r²SCAN gives Cu substituting for Mo at the coincidence interface of tetragonal MoSi2(110) with N-terminated TiN(111) (most stable site, one solute atom per 0.71 nm², matched at 4:9 surface cells, rotated by 0.1°, TiN strained by 0.9% and 0.6%) (remark: an idealized interface, with no sites tried inside the TiN) a nearest N neighbour distance from the Cu solute of 1.99 angstrom, a nearest Si neighbour distance from the Cu solute of 2.31 angstrom, a nearest Mo neighbour distance from the Cu solute of 2.72 angstrom, a nearest Ti neighbour distance from the Cu solute of 2.74 angstrom, a net atomic charge of the Cu solute (Bader) of 0.13 e and a V_Vor(Cu solute) of 13.9 Å3.
DD-r2SCAN predicts that Ag_Al in aluminum nitride (net spin 1 μB at charge -1 and 0 μB at charge -2) has a ΔQ in the one-dimensional configuration coordinate diagram (-1/-2) of 1.84 amu^½ Å and a largest single-atom relaxation between charge states -1 and -2 of 0.22 angstrom.
optB88-vdW//rev-vdW-DF2 predicts that the reaction (Cp)* → cyclo[CCHCHCHCH]* + H* on Mo/Si-terminated tetragonal MoSi2(110) (remark: not checked against measurements) has a reaction energy at infinite separation of the adsorbed species of -0.03 eV.
HSE06 at r2SCAN's lattice predicts that the Si_Hf–Ta_Hf complex in monoclinic hafnium oxide in #14 (charge 0, C1 symmetry, local vibrational mode: the 2nd highest of 2, mainly a stretch of O-Si) (remark: its lab check passed, but had no case like this; may lie within the host's longitudinal optical band) has a wave number within the harmonic approximation of 853 1/cm.
HSE06-D3(BJ)//r2SCAN+rVV10 predicts that the reaction Al(CH3)3(g) → Al(CH3)2* + CH3* (dissociative adsorption; Al(CH3)2 goes to the Ga atom and CH3 to the As atom) at two top atoms that face each other across a trough (bare Ga and bare As) on unpassivated clean GaAs(110) surface (1.35 nm² cell) (remark: not checked against measurements) has a pre-reaction adsorption energy, negative when bound of -1.42 eV and an E_rxn (product vs. separated reactants) of -0.19 eV.
transition-state theory on PBEsol with r2SCAN+rVV10's prefactor predicts that a single Nb adatom on Rh(100) (remark: the same calculation in r2SCAN+rVV10 missed its lab check on barriers; the adatom is metastable, as it's lower once it enters or rearranges the surface) has a surface-diffusion hop rate per path, lowest-barrier direction, 25 °C of 6.8e-07 s⁻¹, a surface-diffusion hop rate per path, lowest-barrier direction, 100 °C of 0.0036 s⁻¹, a surface-diffusion hop rate per path, lowest-barrier direction, 250 °C of 63 s⁻¹ and a surface-diffusion hop rate per path, lowest-barrier direction, 400 °C of 14000 s⁻¹.
GGA-PBEsol gives amorphous Ru54Mo36N10 (melt-quenched) (remark: a learned potential made the glass) a mass density of 11.0 g/cc.
r2SCAN on r2SCAN+rVV10 geometries predicts that a Cl atom (bonded to 3 Au of the surface) of the adsorbed product of the step MoCl5 → MoCl4* + Cl* on bare Au(111) surface (coverage 0.86 per nm²) (remark: the real surface's full reconstruction is left out; the product may have lower forms) has an initial-state Bader charge of Cl (no core hole) of -0.41 e, a Q_Bader of Cl (final state, incl. core-hole charge) of 0.03 e and a core-hole-induced increase in the adsorbate's Bader electron count (overestimates CT) of 0.63.
optB88-vdW//rev-vdW-DF2 predicts that the reaction Ru(cymene)(chd)* → Ru(chd)* + cymene* on Ru(0001) precovered with 5.0 O per nm² (1.59 nm² cell, chd: 1,3-cyclohexadiene, cymene: p-cymene) (remark: the same calculation in rev-vdW-DF2 missed its lab check on clean surfaces' barriers; DFT didn't follow the whole path) has an energy barrier for the surface reaction from the adsorbed initial state of 1.19 eV.
HSE06 on r2SCAN geometries predicts that a Ga atom (bonded to 5 O; 2.64 Å from the defect) at interstitial H (charge +1; as a hydroxyl; nearest metals Ga at 2.5 Å, Ga at 2.6 Å, Ga at 2.8 Å, Ga at 2.9 Å and In at 3.1 Å) in amorphous InGaO_x (In/Ga = 1/2) (remark: such values missed their lab check; a learned potential made the glass; includes a lasting rearrangement of the glass) has a ⁷¹Ga QCC (C_Q) of 15.9 MHz.
r2SCAN+rVV10 + harmonic transition-state theory on rescaled r2SCAN geometries and vibrations gives diffusion of interstitial B in zirconium in #194 (in the fastest direction, within the (001) plane) (remark: the same calculation in r2SCAN missed its lab check on diffusivities) a common logarithm of the diffusion constant in m² s⁻¹ at 100 °C of -26.2, a common logarithm of the diffusion constant in m² s⁻¹ at 400 °C of -17.0, a common logarithm of the diffusion constant in m² s⁻¹ at 800 °C of -12.8, an effective activation energy of diffusivity, −kB d(ln D)/d(1/T), at 400 °C of 1.53 eV and a log₁₀[D₀/(m² s⁻¹)] at 400 °C of -5.6.
r2SCAN+rVV10 on rescaled r2SCAN geometries gives diffusion of interstitial H in tungsten disilicide in #139 (remark: not checked against measurements) a classical (001) in-plane migration barrier (no ZPE) of 0.32 eV and an activation energy for migration in the (001) plane including r2SCAN zero-point energy of 0.32 eV.
HSE predicts that Mn_Hf in HZO in #7 (polar orthorhombic phase, Hf and Zr in alternate (001) planes, charge +1, spin 2, about C1 symmetry, nucleus: O with 2 Hf at 2.01 to 2.23 Å and 1 Zr at 2.16 Å, 4.01 Å from the atom with the most spin) (remark: a state with opposed spins is lower; the ground state is unsure) has a ¹⁷O HFC principal value Aii (lowest in magnitude) of -0.10 MHz, an intermediate-magnitude principal value of the ¹⁷O hyperfine tensor of -0.16 MHz, a principal component of A(¹⁷O) with the largest absolute value of -6.83 MHz and an A_iso^core(¹⁷O) of 1.76 MHz.
harmonic transition-state theory on r2SCAN+rVV10//rev-vdW-DF2 gives the surface reaction SiI3_ads → SiI2_ads + I_ads on C54-type TiSi2(131) terminated by both Si and Ti atoms (axis convention a < b < c) (remark: the same calculation in rev-vdW-DF2 missed its lab check on barriers) a log10 kf(200 °C) in s⁻¹ of 11.9, a log10 kf(300 °C) in s⁻¹ of 12.0, a log10 kf(400 °C) in s⁻¹ of 12.1 and a log10 of the reverse rate coefficient in s⁻¹ per surface site at 300 °C, for unit coverages of the reacting species of 8.2.
PBEsol ΔSCF on r2SCAN+rVV10 geometries predicts that a C atom (bonded to H and 2 C; one of 3 alike) of intact adsorbed pyridine on O(2×1)/Mo(110) with threefold-hollow adsorption at θ_O = 0.5 (coverage 0.89 per nm²) (remark: not checked against measurements) has a core-level C 1s binding-energy shift (relative to C bonded to H and 2 C in gaseous pyridine, a mean over 3 such atoms, after adding the adsorbate-free surface's work function) of -1.08 eV.
r2SCAN with HSE06 band edges gives Be_Ce in ceria (CeO2) in #225 (with the pure elements as reservoirs) (remark: not checked against measurements) a defect formation energy at mid-gap of 8.72 eV and a q minimizing the formation energy E_f(q) at EF = Eg/2 above the VBM of -2 e.
HSE06 ΔSCF gives an O atom (bonded to 2 Si at 1.64 to 1.66 Å with an angle of 131°; 5.0 Å from the defect's centre; 1.5 Å into the amorphous SiO2 from the interface) at interstitial H (charge +1; 0.3 Å into the β-Ga2O3 from the interface) in a stack of a-SiO2/β-Ga2O3(-201) (remark: atoms' shifts narrowly missed their lab check; one small model of the interface; a lower structure may be missing) an O 1s chemical shift relative to the same atom in the absence of the defect of 0.30 eV.
rev-vdW-DF2 gives CCCC(C)O(ads) → CCCCC(ads) + O(ads) on Al/Cu-terminated θ-CuAl2(101) (remark: this method missed its lab check; the surface itself rearranges) an energy barrier for the surface reaction from the adsorbed initial state of 0.88 eV.
ωB97M-V//ωB97X-D3(BJ) gives the abstraction reaction ZrCl4 + GeH3 → ZrCl3 + GeH3Cl in the gas phase (remark: this method missed its lab check on activation energies; the saddle lies below the separated products) a ΔH‡ (298 K, doublet path, vs. separated reactants) of 42.6 kJ mol⁻¹.
ωB97M-V//r2SCAN+rVV10 predicts that the reaction Al* + 3 F* + PEt3(g) → AlF3(PEt3)(g) at the added Al atom (originally bonded to 5 F) on α-AlF3(01-12) with one extra AlF3 formula unit (1.92 nm² cell) (remark: not checked against measurements) has an overall reaction energy per atom removed of 1.67 eV.
LAK on r2SCAN geometries predicts that InSb (F-43m) with Te replacing 1.56% of the Sb atoms (2.3×10²⁰ cm⁻³) (periodic array of neutral dopants, at the undoped r2SCAN+rVV10 lattice, no spin-orbit coupling) (remark: not checked against measurements; the sampled k-points may miss some valleys) has an electron Fermi energy (EF − Ec) with the donors replaced by host atoms and their electrons compensated by jellium of 0.762 eV.
r2SCAN+rVV10 predicts that the reaction Si3H8(g) → SiH(SiH3)2* + H* (dissociative adsorption; SiH(SiH3)2 goes to the Ge atom and H to the Sn atom) at the two atoms of one dimer (bare Ge and bare Sn) on otherwise H-terminated Ge(001)-(2×1) (2.56 nm² cell) has a d(Si–Ge) at the TS (bond formed) of 2.73 angstrom, a d(H–Sn) at the TS (bond formed) of 2.26 angstrom, a d(Si–H) at the TS (bond cleaved) of 1.60 angstrom and a lower bound on the imaginary frequency of the transition state of 155 1/cm.
r2SCAN-D4//ωB97X-D3(BJ) predicts that the reactant complex (RC) for the ligand-exchange reaction WH2F4 + AlH3 → WH3F3 + AlH2F in the gas phase (singlet) (remark: not checked against measurements) has a ΔH_298 with respect to the isolated reactants of -121.7 kJ mol⁻¹.
r²SCAN gives a Ga atom (with a share of the trapped electrons; neighbours O at 1.85, 1.89 and 1.95 Å; nearest metal In at 2.53 Å; 4.82 Å from the defect) at interstitial H (charge -1; as a hydroxyl; nearest metals Ga at 2.2 Å, Ga at 2.4 Å, In at 2.7 Å, In at 3.0 Å and Ga at 3.2 Å) in amorphous InGaO_x (In/Ga = 1/5) (remark: not checked against measurements; a learned potential made the glass; metals trap two of the electrons, and in HSE06 such forms are almost never as stable as charge +1; includes a lasting rearrangement of the glass; without the cell's charged background, about 0.2 eV higher per unit of positive charge; with the core hole its sign may differ) a Ga 1s binding energy shift in the initial-state approximation, relative to the Ga mean in the pristine film of 0.13 eV and an initial-state Ga 1s core-level shift (CLS) from the same atom's binding energy in the pristine structure of 0.12 eV.
rev-vdW-DF2//r2SCAN+rVV10 predicts that the reaction Si2Cl6(g) → Si2Cl5* + Cl* (dissociative adsorption) at the two atoms of one dimer (bare Si and bare Si) on otherwise Cl-terminated Si(001)-(2×1) (2.36 nm² cell) (remark: not checked against measurements) has a reactant Ead (negative for exothermic adsorption) of -0.70 eV and an energy change on forming the product from the separated reactants of -2.06 eV.
r2SCAN+rVV10 gives the (2×1) O/W(110) surface (1/2 ML O in 3-fold hollows) with an additional 14.2 adsorbed Cl per nm² (1.13 nm² cell) (remark: a rebuilt layer, which a real surface needn't reach; from a provisional projection) a mean ICOHP of the intact back bonds to O, W before the modification (lifted surface W bonded to 4 Cl of the added atoms) of -2.79 eV and a mean ICOHP of the intact back bonds to O, W after the modification (lifted surface W bonded to 4 Cl of the added atoms) of -2.30 eV.
r2SCAN+rVV10//rev-vdW-DF2 gives Al(CH3)ClI adsorbate on Al/Cu-terminated η2-CuAl(001) slab (axes b < c < a) (remark: the same calculation in rev-vdW-DF2 missed its lab check on binding energies) a harmonic Gibbs free energy of adsorption at 10 Pa and 200 °C of -0.92 eV, a harmonic Gibbs free energy of adsorption at 10 Pa and 300 °C of -0.64 eV and a harmonic Gibbs free energy of adsorption at 10 Pa and 400 °C of -0.37 eV.
PW6B95-D3(BJ)//ωB97X-D3(BJ) gives the homogeneous gas reaction Ga(C2H5)3 + O → Ga(C2H4)(C2H5)2 + OH (abstraction by O) (remark: the same calculation in ωB97M-V missed its lab check on activation energies; the saddle lies below the separated products) an enthalpic barrier at 298 K from infinitely separated reactants along the triplet reaction path of -116.0 kJ mol⁻¹.
PBEsol ΔSCF on r2SCAN+rVV10 geometries predicts that a Fe atom (in C8H17FeN2; bonded to 2 N, and to 2 O of the surface) of the adsorbed product of the step O-H* + Fe(iPr-amd)2 → O-Fe(iPr-amd)* + HiPr-amd (iPr-amd = N,N'-diisopropylacetamidinato) on OH-terminated α-cristobalite SiO2(101) bearing 4.9 single Si–OH groups per square nanometer (coverage 0.61 per nm²) (remark: its lab check passed, but had no case like this; its calibration, in a metal, may not carry over; the product may have lower forms; less sure, as electrons probably drifted into a level that the hole pulls down; about the mean of a spin-split line; functionals disagree widely; less sure for a transition metal in a compound) has a Fe 2p3/2 BE (vs. E_vac of the adsorbate-free surface, one-point calibration to experiment) of 714.03 eV.
r2SCAN on HSE06 geometries predicts that the C_O–Li_Ga complex in β-gallium oxide (charge +1, spin 1/2, on the Ga site with 6 O at a mean 2.00 Å and the O site with 4 Ga at a mean 2.01 Å, about Cs symmetry, nucleus: Li with 3 O at 1.78 to 1.92 Å and 1 C at 2.11 Å, part of the defect, 2.11 Å from the atom with the most spin) (remark: this charge is never the stable one) has a ⁷Li Fermi contact coupling A_iso of 14.0 MHz, a lithium-7 axial hyperfine parameter (A∥ − a_iso)/2 of 4.29 MHz, a CQ(⁷Li) of -0.28 MHz and a net unpaired spin inside the atomic Voronoi polyhedron of 0.051 electrons.
HISS + one-dimensional multiphonon theory with HSE06 coupling gives the S_N–V_Ga complex in gallium nitride (net spin 2 μB at charge 0 and 1 μB at charge -1) (remark: from an extrapolated curve; such values missed their lab check badly, and real capture can be far faster) a direct non-radiative multiphonon capture cross-section for electrons at 300 K, defect initially in charge state 0 of 3.8e-22 cm².
PBEsol ΔSCF on r2SCAN+rVV10 geometries predicts that a C atom (in CH3; bonded to 3 H, and to Si of the surface) of reacted AlMe2Cl (split into CH3AlCl2 (with Cl from the slab, on Cl) and CH3 (on Si)) on Si0.5Ge0.5(100)-(2×1) with the dangling bond of every dimer atom saturated by one Cl (coverage 0.82 per nm²) (remark: its lab check passed, but had no case like this; one random arrangement of the alloy; other products may be lower) has a C 1s BE (vs. E_vac of the adsorbate-free surface, one-point calibration to experiment) of 288.97 eV.